Computed values

DFT-PBEsol gives WRu3 (Pm-3m) an e-ph coupling constant of 0.632, an electron mean free path (EMFP) at room temperature of 7.206 nm and a min. optical phonon freq. at Γ (imag. as negative) of 117.3 1/cm.

DFT-r2SCAN predicts that orthorhombic PtGe₂ (Pnnm) has an e-ph coupling constant of 0.454 and an electron mean free path (EMFP) at room temperature of 6.818 nm.

DFT-PBEsol predicts that orthorhombic V₃NbN₄ (Pmm2) (remark: doubtful) has an e-ph coupling constant of 0.089 and an electron mean free path (EMFP) at room temperature of 25.55 nm.

DFT-r2SCAN predicts that orthorhombic Zr₃NbN₄ (Pmm2) has an e-ph coupling constant of 0.562 and an electron mean free path (EMFP) at room temperature of 4.767 nm.

DFT-r2SCAN predicts that AgLaY (Cmcm) has an e-ph coupling constant of 0.643 and an electron mean free path (EMFP) at room temperature of 2.537 nm.

DFT-r2SCAN predicts that monoclinic NbTa₂W₃ (P2/m) has an e-ph coupling constant of 0.466 and an electron mean free path (EMFP) at room temperature of 9.576 nm.

DFT-r2SCAN predicts that Nb2MoRu (Fm-3m) has an e-ph coupling constant of 0.266 and an electron mean free path (EMFP) at room temperature of 16.67 nm.

DFT-PBEsol predicts that cubic ordered Mg₀.₅Zn₀.₅Sr (Fm3̄m) (lattice fixed to that of MgLa₂Zn) has an e-ph coupling constant of 0.324 and an electron mean free path (EMFP) at room temperature of 6.970 nm.

DFT-r2SCAN gives NbCd3 (Pm-3m) an e-ph coupling constant of 0.157 and an electron mean free path (EMFP) at room temperature of 13.85 nm.

DFT-PBEsol predicts that La3AlO (Pm-3m) (+3.38% shear strain between [110] and [001]) has an e-ph coupling constant of 0.315 and an electron mean free path (EMFP) at room temperature of 7.948 nm.

DFT-r2SCAN predicts that ZrTi3N4 (Pmmm) has an e-ph coupling constant of 0.847 and an electron mean free path (EMFP) at room temperature of 3.215 nm.

DFT-PBEsol gives orthorhombic Ba₂Cu₃P (Pmm2) (lattice fixed to that of Ba₂Pd₃P) an e-ph coupling constant of 0.325 and an electron mean free path (EMFP) at room temperature of 6.439 nm.

DFT-r2SCAN gives Ti2MoZn (Fm-3m) an e-ph coupling constant of 0.799 and an electron mean free path (EMFP) at room temperature of 2.881 nm.

DFT-r2SCAN gives Mg2AuAg (Fm-3m) (started as Fm-3m) an e-ph coupling constant of 0.275 and an electron mean free path (EMFP) at room temperature of 22.07 nm.

DFT-r2SCAN gives cubic ZrAgCu₄ (F4̄3m) an e-ph coupling constant of 0.510 and an electron mean free path (EMFP) at room temperature of 4.053 nm.

DFT-PBEsol gives orthorhombic ScPtZn (Cmcm) an e-ph coupling constant of 0.281 and an electron mean free path (EMFP) at room temperature of 9.890 nm.

DFT-PBEsol predicts that monoclinic Ti₂HfMoC₄ (P2/m) (lattice fixed to that of Ti₂WMoC₄) has an e-ph coupling constant of 0.596 and an electron mean free path (EMFP) at room temperature of 5.114 nm.

DFT-r2SCAN predicts that cubic MgRuPtAl (F4̄3m) has an e-ph coupling constant of 0.117 and an electron mean free path (EMFP) at room temperature of 35.10 nm.

DFT-r2SCAN predicts that L12 NbZn3 (Pm-3m) has an e-ph coupling constant of 0.187 and an electron mean free path (EMFP) at room temperature of 13.80 nm.

DFT-r2SCAN gives orthorhombic MoCu₄Al (Cmmm) an e-ph coupling constant of 0.519 and an electron mean free path (EMFP) at room temperature of 5.898 nm.

DFT-r2SCAN gives orthorhombic ordered Zr₀.₅Ti₀.₅N (Pmmn) an e-ph coupling constant of 0.976 and an electron mean free path (EMFP) at room temperature of 3.148 nm.

DFT-r2SCAN predicts that orthorhombic Cu₂Si (Immm) has an e-ph coupling constant of 0.456 and an electron mean free path (EMFP) at room temperature of 11.04 nm.

DFT-r2SCAN gives orthorhombic TiPtZn (Cmcm) (lattice fixed to that of HfPtZn) an e-ph coupling constant of 1.010 and an electron mean free path (EMFP) at room temperature of 2.683 nm.

DFT-PBEsol predicts that alpha-Ti (P6₃/mmc) (+1.5% (101̄0) biaxial strain) has an e-ph coupling constant of 0.652 and an electron mean free path (EMFP) at room temperature of 2.454 nm. In experiments on unstrained Ti (P63/mmc), the electron–phonon coupling constant is 0.38 (by McMillan's formula, from Tc and Debye temperature, mu* = 0.13).